Simulation summary

Q: What does RPBE give for Ni2LaH6 (10-11) (space group P6/mmm)?
A: The DFT-RPBE adsorption energy E_ads of H is 0.21 eV.

Task: estimate the r2SCAN meta-GGA result for Pt5Na3 (space group P4/mmm).
Answer: magnetic moment 0.00 μ_B/atom

Q: What does r2SCAN meta-GGA give for Al2Au4Re2Si (space group I4/mmm)?
A: The V/N is 15.3 Å3/atom.

Q: What does r2SCAN meta-GGA give for Au14Ba13As14 (space group P-3)?
A: The density ρ is 8.07 g/cc, the energy relative to the most stable decomposition products is 17 meV/atom, the cohesive energy per atom is 3.81 eV per atom and the DOS at the Fermi level is 0.15 per eV per atom.

Task: estimate the HSE06 hybrid DFT result for K3Cs3Ge4O (space group P6_3mc).
Answer: V/N 35.3 Å3/atom

Task: estimate the r2SCAN+rVV10 result for zinc at the gallium position (Zn_Ga) in GaTeCl (space group Pnnm).
Answer: width of the acceptor-related luminescence band at room temperature 0.52 eV

Task: estimate the r2SCAN meta-GGA result for Hf5O9S (space group P-1).
Answer: incompressibility 188 GPa

Q: What does r2SCAN meta-GGA give for the (011) surface of TbOs2P (space group P21/c)?
A: The surface energy σ is 1.55 J/m^2.